Simulation summary

LN-type ZnSnO₃ by DD-r²SCANH with spin-orbit coupling => E_g^dir − E_g (DD-r2SCANH) 0.00 eV
Cd(C₅H₃O₂N₂)(N₃) (#14) by DD-r²SCANH with spin-orbit coupling => E_g^dir − E_g (DD-r2SCANH) 0.03 eV
Y₃Sc₂Al₃O₁₂ (#230) by DD-r²SCANH with spin-orbit coupling => E_g^dir − E_g (DD-r2SCANH) 0.00 eV
CaZrTi₂O₇ (#2) by DD-r²SCANH with spin-orbit coupling => E_g^dir − E_g (DD-r2SCANH) 0.05 eV
InNbO4 (P2/c) by DD-r²SCANH with spin-orbit coupling => E_g^dir − E_g (DD-r2SCANH) 0.13 eV
Cu₂Al₂Te₃S (#5) by DD-r²SCANH with spin-orbit coupling => E_g^dir − E_g (DD-r2SCANH) 0.00 eV
Mg3HgTe4 (I-42m) by DD-r²SCANH with spin-orbit coupling => E_g^dir − E_g (DD-r2SCANH) 0.00 eV
LiMgBN₂ (#119) by DD-r²SCANH => E_g^dir − E_g (DD-r2SCANH) 0.89 eV
Ag₂CdSiSeS₃ (#8) by DD-r²SCANH with spin-orbit coupling => E_g^dir − E_g (DD-r2SCANH) 0.15 eV
InSbO₄ (#14) by DD-r²SCANH with spin-orbit coupling => E_g^dir − E_g (DD-r2SCANH) 0.00 eV
Ag₂HgGeS₄ (#7) by DD-r²SCANH with spin-orbit coupling => E_g^dir − E_g (DD-r2SCANH) 0.00 eV
γ-Ag2WO4 (Fd-3m) by DD-r²SCANH with spin-orbit coupling => E_g^dir − E_g (DD-r2SCANH) 0.00 eV
ordered GeTe₀.₂₅S₀.₇₅ (#2) by DD-r²SCANH with spin-orbit coupling => E_g^dir − E_g (DD-r2SCANH) 0.09 eV
BaLaGaO₄ (#19) by DD-r²SCANH with spin-orbit coupling => E_g^dir − E_g (DD-r2SCANH) 0.01 eV
Cu₂B₂Se₃S (#5) by DD-r²SCANH with spin-orbit coupling => E_g^dir − E_g (DD-r2SCANH) 0.00 eV
LiScSeS (#156) by DD-r²SCANH with spin-orbit coupling => E_g^dir − E_g (DD-r2SCANH) 0.62 eV